Calculated properties

At the HSE06 level, the (0001) surface plane of Ba3Co(CN)3 (P6_3/m, No. 176) (top layer Ba3Co(CN)3, then Ba3Co(CN)3, from the bulk band edges) shows an ionization potential of 2.27 eV. According to HSE06, the (110) surface of Mg2B24C (P-4n2) (ending in 2 B over 2 B and 2 B, from the bulk band edges) has an ionization potential of 7.11 eV. At the r²SCAN level, the (01-12) surface plane of yttrium scandate (YScO3) (R-3, No. 148) (top layer O, then O and Y, from the bulk band edges) shows an ionization potential of 5.39 eV. At the HSE06 level, the (110) surface of ScIn(PO4)2 (I-4m2) (ending in 2 O over ScP, from the bulk band edges) shows an ionization potential of 9.47 eV. According to r²SCAN, the (11-20) surface plane of CdGa4As4S (R3m, No. 160) (top layer CdGa4As4S, then CdGa4As4S, from the bulk band edges) has an ionization potential of 5.17 eV. According to HSE06, the (11-20) surface plane of BaZn(BO3)F (P-6, No. 174) (top layer O, then BaZnBF, from the bulk band edges) has an ionization potential of 7.52 eV. At the HSE06 level, the (010) surface of Sr2FeTaO6 (P21/c) (ending in 2 O over Sr2FeTaO2, from the bulk band edges) shows an ionization potential of 7.23 eV. According to HSE06, the (111) surface plane of thortveitite (scandium disilicate) (top layer O, then ScO, from the bulk band edges) has an ionization potential of 8.04 eV. At the HSE06 level, the (2-1-15) surface plane of InGeS3 (P-31m, No. 162) (top layer 0.5 S (out of InGeS3), then Ge0.5S1.5 (out of InGeS3), InGe0.5S1.5 (out of InGeS3), InGeS2.5 (out of InGeS3) and InGeS3, from the bulk band edges) shows an ionization potential of 7.23 eV. At the r²SCAN level, the (11-20) surface of SrGe7P12 (R-3) (ending in P over P and SrGe, from the bulk band edges) shows an ionization potential of 5.08 eV. At the r²SCAN+U level, the (10-1) surface plane of calcium cobalt oxide (Ca5CoO6) (C2/m, No. 12) (top layer Ca5CoO6, then Ca5CoO6, from the bulk band edges) shows an ionization potential of 4.15 eV. According to HSE06, the (110) surface plane of ordered BeGeAs1.5P0.5 (C2, No. 5) (top layer a half-occupied layer of As, then Be, As and Ge, from the bulk band edges) has an ionization potential of 4.79 eV. At the HSE06 level, the (001) surface plane of cesium tetrathiotungstate (Cs2WS4) (Pnma, No. 62) (top layer Cs, then 2 S, from the bulk band edges) shows an ionization potential of 5.54 eV. At the r²SCAN level, the (150) surface plane of TeSeO4 (Cc, No. 9) (top layer Se, then O, from the bulk band edges) shows an ionization potential of 6.90 eV. According to HSE06, the (010) surface plane of MgSnAsP (Cc, No. 9) (top layer Mg, then SnAsP, from the bulk band edges) has an ionization potential of 5.62 eV. At the r²SCAN+rVV10 level, the (100) surface plane of ordered Mg0.2Hg0.8S (I-4m2, No. 119) (top layer MgHg4S5, then MgHg4S5, from the bulk band edges) shows an ionization potential of 5.94 eV. According to r²SCAN, the (110) surface plane of ordered Al2CSe0.5S0.5 (I-4, No. 82) (top layer Al, then CSe, from the bulk band edges) has an ionization potential of 5.95 eV. At the HSE06 level, the (110) surface plane of ordered CuIn0.5Ga0.5Se2 (I-4, No. 82) (top layer Se, then CuGa, from the bulk band edges) shows an ionization potential of 5.66 eV. At the r²SCAN level, the (111) surface of Sr4AlTaO8 (Cmmm) (ending in half a plane of O over 2 Sr, from the bulk band edges) shows an ionization potential of 4.20 eV. According to HSE06, the (01-1) surface of In2O(PO4) (P-1) (ending in O over O and In, from the bulk band edges) has an ionization potential of 7.82 eV. According to HSE06, the (110) surface plane of barium magnesium fluoride (BaMgF4) (Cmc2_1, No. 36) (top layer F, then Mg, from the bulk band edges) has an ionization potential of 9.60 eV. At the r²SCAN level, the (001) surface plane of Sr2ScSbO6 (P2_1/c, No. 14) (top layer Sr2O2, then 2 O, from the bulk band edges) shows an ionization potential of 4.41 eV. At the r²SCAN level, the (010) surface plane of ordered Cd0.5Zn0.5S (Cm, No. 8) (top layer CdZnS2, then CdZnS2, from the bulk band edges) shows an ionization potential of 6.23 eV. According to HSE06, the (10-2) surface plane of C4H14F2N2O10P2U2 (P-1, No. 2) (top layer OF, then 2 H, from the bulk band edges) has an ionization potential of 7.99 eV.